DFT results

HSE06+rVV10 on r²SCAN+rVV10 geometries gives one Pb atom on free-standing monolayer GaSe with one Se vacancy in the upper face (where it lands from above, in a periodic sheet of 63 atoms) a highest filled level relative to the vacuum (on the atom's side) of -5.49 eV and a lowest empty level relative to the vacuum (on the atom's side) of -4.40 eV.
HSE06+rVV10 on r²SCAN+rVV10 geometries gives isolated Ca atom on substrate-free 1H-WSe2 single layer with two side-by-side through-thickness Se divacancies (initial adsorption site, periodic layer of 77 atoms per supercell) a highest filled level relative to the vacuum (on the atom's side) of -4.96 eV and a lowest empty level relative to the vacuum (on the atom's side) of -3.75 eV.
r²SCAN+rVV10 gives one V adatom on free-standing monolayer h-BN with a Stone-Wales defect (as adsorbed, incident from above, supercell with 72 atoms in the sheet) (remark: the atom heals the defect) a highest filled level relative to the vacuum (on the atom's side) of -4.38 eV and a lowest empty level relative to the vacuum (on the atom's side) of -3.05 eV.
r²SCAN+rVV10 gives one Re atom on free-standing monolayer 1H-MoTe2 with O in place of one Te of the upper face (where it lands from above, in a periodic sheet of 63 atoms) a highest filled level relative to the vacuum (on the atom's side) of -4.48 eV and a lowest empty level relative to the vacuum (on the atom's side) of -4.23 eV.
HSE06+rVV10 on r²SCAN+rVV10 geometries gives lone zirconium atom on a free-standing one-layer GaSe membrane with one missing Se atom in the top face (as adsorbed, incident from above, supercell with 63 atoms in the sheet) a highest filled level relative to the vacuum (on the atom's side) of -5.37 eV and a lowest empty level relative to the vacuum (on the atom's side) of -3.69 eV.
HSE06+rVV10 on r²SCAN+rVV10 geometries gives lone scandium atom on a free-standing one-layer GaSe membrane with one missing Se atom in the top face (as adsorbed, incident from above, supercell with 63 atoms in the sheet) a highest filled level relative to the vacuum (on the atom's side) of -5.02 eV and a lowest empty level relative to the vacuum (on the atom's side) of -3.74 eV.
r²SCAN+rVV10 predicts that an isolated Ta atom on suspended defect-free single-layer h-BN, strained 6% biaxially in tension (initial adsorption site, periodic layer of 72 atoms per supercell) has a highest filled level relative to the vacuum (on the atom's side) of -4.15 eV and a lowest empty level relative to the vacuum (on the atom's side) of -2.77 eV.
r²SCAN+rVV10 predicts that one Zn atom on free-standing monolayer 1H-WSe2 with a vacancy of one W and three of its Se neighbours (cut from the upper face) (where it lands from above, in a periodic sheet of 77 atoms) has a highest filled level relative to the vacuum (on the atom's side) of -5.26 eV and a lowest empty level relative to the vacuum (on the atom's side) of -4.62 eV.